Simulation summary

Task: estimate the HSE06 on r2SCAN geometries result for a Ga atom (bonded to 5 O at 1.84 to 2.05 Å) in amorphous indium-gallium oxide (1:2 In:Ga) (defect-free quenched configuration #5) (remark: such values missed their lab check; a learned potential made the glass).
Answer: ⁷¹Ga QCC (C_Q) -15.6 MHz

Task: estimate the r2SCAN result for a Ga atom (bonded to 4 O at 1.82 to 1.87 Å) (the higher in coupling of 2 such) in a-Ga₂O₃ (defect-free quenched configuration #8) (remark: such values missed their lab check; a learned potential made the glass; the sign means little, as η is near 1).
Answer: ⁷¹Ga QCC (C_Q) 20.1 MHz and quadrupolar asymmetry 0.93

Q: What does HSE06 on r2SCAN geometries give for a Ga atom (bonded to 4 O; 3.34 Å from the defect) at interstitial H (charge -1; as a hydroxyl; nearest metals Ga at 2.5 Å, Ga at 2.7 Å, Ga at 3.1 Å, Ga at 3.3 Å and Ga at 3.3 Å) in amorphous gallium-zinc oxide (2:1 Ga:Zn) (remark: such values missed their lab check; a learned potential made the glass; metals trap two of the electrons; includes a lasting rearrangement of the glass)?
A: The ⁷¹Ga QCC (C_Q) is 14.8 MHz.

Q: What does r2SCAN give for a Ga atom (bonded to 4 O; 1.98 Å from the defect) at an O vacancy (charge +2; the missing O was bonded to 2 Ga and 1 Zn; nearest metals Ga at 2.0 Å, Zn at 2.1 Å, Zn at 2.7 Å, Ga at 3.2 Å and Ga at 3.2 Å) in amorphous mixed oxide of indium, gallium and zinc in the atomic proportions 2:3:1 (remark: such values missed their lab check; a learned potential made the glass; includes a lasting rearrangement of the glass; the sign means little, as η is near 1)?
A: The ⁷¹Ga QCC (C_Q) is -17.7 MHz and the quadrupolar asymmetry is 0.99.

Q: What does LAK on r2SCAN geometries give for a Ga atom (bonded to 5 O; 3.28 Å from the defect) at an O vacancy with one H 2.8 Å away (charge -1; as H on metal; the missing O was bonded to 3 Ga; the metals nearest to the vacant site are Ga at 1.5 Å, Ga at 1.7 Å, Ga at 2.2 Å, Ga at 3.2 Å and Ga at 3.3 Å) in amorphous indium-gallium oxide (1:5 In:Ga) (remark: such values missed their lab check; a learned potential made the glass; metals trap two of the electrons, and in HSE06 such forms are almost never as stable as charge +1)?
A: The ⁷¹Ga QCC (C_Q) is -15.8 MHz.

Task: estimate the HSE06 on r2SCAN geometries result for a Ga atom (bonded to 5 O; 3.57 Å from the defect) at interstitial H (charge -1; as H on metal; nearest metals Ga at 1.5 Å, Zn at 2.1 Å, Ga at 2.5 Å, Ga at 2.8 Å and Ga at 2.9 Å) in amorphous Ga-Zn oxide (Ga:Zn = 5:1) (remark: such values missed their lab check; a learned potential made the glass; usually not the lowest form at this charge).
Answer: ⁷¹Ga QCC (C_Q) -18.1 MHz

Task: estimate the HSE06 on r2SCAN geometries result for a Ga atom (bonded to 4 O at 1.81 to 1.95 Å) (the lower in coupling of 2 such) in amorphous gallium-zinc oxide (1:1 Ga:Zn) (defect-free quenched configuration #5) (remark: such values missed their lab check; a learned potential made the glass).
Answer: ⁷¹Ga QCC (C_Q) -18.6 MHz

Task: estimate the r2SCAN result for a Ga atom (bonded to 4 O; 3.63 Å from the defect) at an O vacancy (charge 0; the missing O was bonded to 1 Ga and 3 Zn; nearest metals Ga at 1.4 Å, Zn at 2.0 Å, Zn at 2.4 Å, Zn at 2.5 Å and Ga at 3.4 Å) in amorphous gallium-zinc oxide (1:2 Ga:Zn) (remark: such values missed their lab check; a learned potential made the glass; includes a lasting rearrangement of the glass).
Answer: ⁷¹Ga QCC (C_Q) 14.4 MHz and quadrupolar asymmetry 0.29

Task: estimate the HSE06 on r2SCAN geometries result for a Ga atom (bonded to 5 O; 3.91 Å from the defect) at an O vacancy holding two H (charge +2; as one H on metal and a hydroxyl; the missing O was bonded to 1 In, 1 Ga and 2 Zn; nearest metals Zn at 1.9 Å, Zn at 2.0 Å, Ga at 2.2 Å, In at 2.4 Å and Ga at 3.5 Å) in amorphous mixed oxide of indium, gallium and zinc in the atomic proportions 1:4:1 (remark: such values missed their lab check; a learned potential made the glass; the structure isn't a minimum in HSE06).
Answer: ⁷¹Ga QCC (C_Q) 22.8 MHz

Q: What does LAK on r2SCAN geometries give for a Ga atom (bonded to 4 O; 3.35 Å from the defect) at an O vacancy with one H 2.1 Å away (charge -1; as H on metal; the missing O was bonded to 3 Ga; the metals nearest to the vacant site are Ga at 1.7 Å, In at 1.7 Å, Ga at 2.7 Å, Ga at 3.3 Å and Ga at 3.4 Å) in amorphous indium-gallium oxide (1:1 In:Ga) (remark: such values missed their lab check; a learned potential made the glass; metals trap two of the electrons, and in HSE06 such forms are almost never as stable as charge +1; includes a lasting rearrangement of the glass)?
A: The ⁷¹Ga QCC (C_Q) is 22.4 MHz.

Task: estimate the HSE06 on r2SCAN geometries result for a Ga atom (neighbours O at 1.83, 1.84 and 1.85 Å; H at 1.65 Å; nearest metal Zn at 3.05 Å; 1.65 Å from the defect) at an O vacancy holding one H (charge -1; as H on metal; the missing O was bonded to 1 In and 2 Ga; nearest metals Ga at 1.9 Å, Ga at 1.9 Å, Zn at 3.0 Å, Ga at 3.1 Å and Ga at 3.2 Å) in amorphous In-Ga-Zn oxide (In:Ga:Zn = 1:2:1) (remark: such values missed their lab check; a learned potential made the glass; it may ionize in a larger cell; metals trap two of the electrons, and in HSE06 such forms are almost never as stable as charge +1; includes a lasting rearrangement of the glass).
Answer: ⁷¹Ga QCC (C_Q) 11.2 MHz and quadrupolar asymmetry 0.52

Task: estimate the LAK on r2SCAN geometries result for a Ga atom (bonded to 4 O; 3.32 Å from the defect) at interstitial H (charge -1; as H on metal; nearest metals In at 1.9 Å, In at 1.9 Å, Zn at 2.3 Å, In at 2.7 Å and Ga at 3.3 Å) in amorphous In-Ga-Zn oxide (In:Ga:Zn = 3:2:1) (remark: such values missed their lab check; a learned potential made the glass; usually not the lowest form at this charge; the sign means little, as η is near 1).
Answer: ⁷¹Ga QCC (C_Q) 16.3 MHz